Compound & Space group & System & experiment & Functional & Remark & Result \\
\hline
LaMo$_{6}$S$_{8}$ & R$\bar{3}$, #148 & neutral lanthanum interstitial, 30-site supercell & - & r2SCAN & - & largest displacement of a host atom 0.602 Å \\
SrAuSi3 & I4mm & (100) surface, 8.8 Å film & - & LDA & doubtful: it includes the strain energy of another functional's geometry & surface energy per unit area 1.02 J/m2 \\
Ti$_{2}$CoAl$_{3}$(110) & P4mm, #99 & slab thickness = 4.1 Å & - & PBE & - & theoretical band-gap energy 0.00 eV \\
alpha-Ga2O3 & R-3c & - & band gap = 5.1 eV (α, corundum) & PBEsol & - & theoretical largest energy gap near the Fermi level 2.669 eV; theoretical HOMO-LUMO gap 2.669 eV \\
beta-HgS & F-43m & (110) surface, 10.4 Å film & - & r2SCAN & - & surface energy per unit area 0.24 J/m2 \\
IrCu(11$\bar{2}$0) & P$\bar{6}$m2, #187 & slab thickness = 4.0 Å & - & PBEsol & - & surface energy per unit area 2.60 J/m2 \\
Mn$_{2}$PdNi & P4/mmm, #123 & - & - & vdW-DF-C09 & - & net spin moment 2.16 Bohr magnetons per atom \\
HfZr3O8 & Amm2 & - & - & HSE06@PBE & - & theoretical largest energy gap near the Fermi level 6.165 eV; theoretical HOMO-LUMO gap 6.165 eV \\
ZnPb$_{3}$ & Pm$\bar{3}$m, #221 & - & - & PBEsol & - & mean atomic volume 26.7 Å^3/atom \\
Fe$_{4}$Ni & I4/m, #87 & - & - & PET-OMat-S (machine-learned potential) & - & formation enthalpy 0.02 eV/atom \\
MnFePtNi & P4mm, #99 & - & - & rev-vdW-DF2 & - & electronic density of states near the Fermi level (within about 0.2 eV) 0.808 states/eV per atom; Fermi velocity averaged over the Fermi surface 3.340 10⁵ m/s; DOS spin polarization near E$_{F}$ -35.40 %; largest local spin magnetic moment μ$_{spin}$ 3.380 μ_B \\
In4Te2SeS & P3m1 & Br substituting for S, 1 in 4 & - & PET-OMat-S+D3(BJ) (machine-learned potential) & - & energy of substitution 0.14 eV \\
Zr2PtNi & Amm2 & (010) surface, 10.1 Å film & - & PBEsol & - & vacuum work function 3.80 eV \\
GaAlPSb & - & (11$\bar{2}$0)-cut slab, ca. 8 Å thick, in the ordered crystal's own setting, outermost Sb sites occupied by Bi & - & PBE & - & theoretical band-gap energy 1.07 eV \\
In2GaSb3 & Imm2 & (100) surface, 6.8 Å film & - & HSE06 & - & electron affinity (EA) 4.23 eV \\
Cu$_{2}$HfP$_{2}$ & P$\bar{3}$m1, #164 & neutral hafnium vacancy, 30-site supercell & - & r2SCAN & - & electronic density of states near the Fermi level (within about 0.4 eV) 0.310 states/eV per atom \\
HfZrTi$_{3}$N$_{5}$ & Imm2, #44 & - & - & PBEsol & - & theoretical band-gap energy 0.00 eV \\
Co$_{2}$Cu & P$\bar{3}$m1, #164 & substitutional zinc on the cobalt site, 1 of 18 replaced & - & LDA & - & electronic density of states near the Fermi level (within about 0.4 eV) 0.971 states/eV per atom; DOS spin polarization near E$_{F}$ -47.91 %; total magnetic moment per cell 24.75 μ_B; largest local spin magnetic moment μ$_{spin}$ 1.472 μ_B \\
ordered Al$_{0.5}$Ga$_{0.5}$As(010) & Cm, #8 & slab thickness = 7.9 Å & - & AM05 & - & ionization potential 5.23 eV \\
Sc2AlInN4 & Cm & - & - & PBE & - & direction-averaged optical dielectric constant 8.778; n$_{avg}$ (long-wavelength limit, mean over directions) 2.963 \\
Li2Mg & Cmcm & neutral Li-on-Mg antisite, 36-atom cell, Li-rich & - & PBEsol & doubtful: it includes the strain energy of another functional's geometry & energy of formation -0.01 eV \\
Sn2SiGe3 & P3m1 & - & - & r2SCAN & - & electronic density of states near the Fermi level (within about 0.4 eV) 0.042 states/eV per atom \\
WMoGe$_{2}$Si$_{2}$ & Cm, #8 & - & - & r2SCAN & doubtful: it includes the strain energy of another functional's geometry & formation enthalpy -0.16 eV/atom \\
In$_{2}$Ga$_{6}$P$_{6}$SbAs & P1, #1 & - & - & MACE-MPA-0 (machine-learned potential) & - & longitudinal wave velocity of the polycrystalline aggregate 5.078 km/s; v$_{t}$ (polycrystal) 2.789 km/s; Θ$_{D}$ (elastic) 322.5 K \\
NaZnSb & - & (100) film, about 9 Å thick, with Mg for the outermost Zn & - & PBE & - & mean nearest-neighbour distance 2.881 Å; geometric thickness (center to center of the outermost atoms) 6.841 Å; distance from a substituted site to the nearest host atom in the film 2.706 Å \\
AgCl(10$\bar{1}$0) & P6$_{3}$mc, #186 & slab thickness = 7.3 Å & AgCl (Fm-3m): ionisation energy = 6 eV (photoemission threshold) & RPBE+D3 & - & ionization potential 6.10 eV \\
BP & P6$_{3}$/mmc, #194 & ultrathin sheet, 3 monolayers & - & rev-vdW-DF2 & - & ionization potential 5.32 eV \\
Ag & - & (0001)-cut slab, ca. 12 Å thick, outermost silver exchanged for indium & - & PBE & - & electronic density of states near the Fermi level (within about 0.2 eV) 0.335 states/eV per atom \\
KMnP & P4/nmm, #129 & substitutional rubidium on the potassium site, 25% Rb doping, -1.5% biaxial strain in the (001) plane & - & PBE & not the ground state & a 3.737 Å; lattice parameter c 11.02 Å; avg. dopant–NN distance (4 neighbors) 3.389 Å; ΔV/V (per-atom volumes) 2.165 % \\
ordered Mg$_{0.25}$Zn$_{0.75}$O & P3m1, #156 & - & - & PET-OMat-S+D3(BJ) (machine-learned potential) & - & mean atomic volume 12.1 Å^3/atom \\
In$_{4}$Al$_{2}$P$_{3}$As$_{3}$ & Cm, #8 & - & - & PET-OMat-S+D3(BJ) (machine-learned potential) & - & Hill shear modulus 31.28 GPa; Young's modulus (Voigt–Reuss–Hill average) 80.79 GPa; highest Γ-point phonon frequency of the simulation cell 406.3 1/cm; Poisson's ratio (Hill) 0.291; Vickers hardness (empirical model) 4.724 GPa; longitudinal wave velocity of the polycrystalline aggregate 4.806 km/s \\
AgGaAsBr & Cc, #9 & - & - & SevenNet-0 (machine-learned potential) & - & mean atomic volume 27.8 Å^3/atom \\